[RPBE] In diffusion along the Σ5 (210)[001] symmetric tilt grain boundary in fcc Cu (remark: the same calculation in r2SCAN missed its lab check): E_m(In_i) along [001], interstitial or interstitialcy = 1.07 eV, E_m(In_i) along [1-20], interstitial or interstitialcy = 1.07 eV
[rev-vdW-DF2] solid In(C10H18NO2)2Cl (C10H18NO2 has SMILES CCOCCCN=C(C)C=C(C)[O-]), molecular crystal, P21/c symmetry, primitive-cell Z = 4, hypothetical structure with the Ga analogue as template (remark: this method missed its lab check on differences between like compounds; this functional's sublimation energies depend on the pseudopotentials): static sublimation energy without vibrational contributions = 182.9 kJ/mol, Δ_subH at 298 K (approximated by static Δ_subE − 2RT) = 178.0 kJ/mol, static sublimation energy without molecular relaxation = 194.3 kJ/mol, energy change on relaxing an isolated molecule from its crystal geometry = -11.4 kJ/mol
[r2SCAN+rVV10] hydrogen adatom on the clean NiAl (110) surface, θ = 1.08 nm⁻²: minimum H-Ni distance between adsorbate H and surface Ni = 1.68 Å
[r2SCAN+rVV10] Si₂₇C₁₈O₄₅H₅₄ model of organosilicate glass (SiCOH) with a methyl-to-silicon ratio of 2:3, one NH3 molecule, saddle point at one cell's diffusion bottleneck, centred 1.74 Å from the closest atom of the pristine glass, with a shortest contact of 2.08 Å (H–H) (remark: the glass is a bond-switching model; a lower path may be missing; the top is approximate, as no saddle converged): highest harmonic eigenfrequency of the guest with the glass immobilised = 3590 cm-1, 2nd highest guest harmonic frequency in the frozen-host approximation = 3560 cm-1, harmonic wavenumber ν̃ of the 3rd highest guest mode in a rigid glass matrix = 3440 cm-1, 4th largest harmonic wavenumber of the guest species with the host immobilized = 1640 cm-1, 5th largest harmonic wavenumber of the guest species with the host immobilized = 1640 cm-1, 6th largest harmonic wavenumber of the guest species with the host immobilized = 1050 cm-1
[r2SCAN+rVV10 on r2SCAN geometries] bare Pt(111), one impact of a neutral 6.8 eV Xe atom, incident at 45° from the normal, on a line that passes 0.89 Å from Pt at the top and 1.11 Å from Pt at the top, slab at 0 K, at the moment of the greatest force on the projectile (remark: not checked against measurements; one trajectory, not a mean): potential energy with respect to the substrate at rest and the projectile at infinite separation = 3.03 eV
[r2SCAN+rVV10] pristine W(110), reaction [S]* + AlCl3 → Cl* + [S]AlCl2* at a full inhibitor layer of butanethiol (bound by BuSH → C4H9* + S* + ½ H2; 2.7 per nm²), simulation cell cross-section 1.48 nm² (remark: not checked against measurements): ΔE, separated reactants → adsorbed products = -0.78 eV, overall reaction energy, separated reactants to separated products = 4.02 eV
[CCSD(T)//ωB97X-D3(BJ)] the gas-phase dissociative electron attachment e⁻ + SiF3I → SiF3 + I⁻ (remark: not checked against measurements): E_th (thermochemical, 0 K) = 0.42 eV
[rev-vdW-DF2] the reaction BHOC(CF3)(CHC(CF3)(O))* → hfac* + BH* on Ru(0001), hfac: hexafluoroacetylacetonate (remark: this method missed its lab check): intrinsic activation energy of the surface step, from the adsorbed reactant = 1.13 eV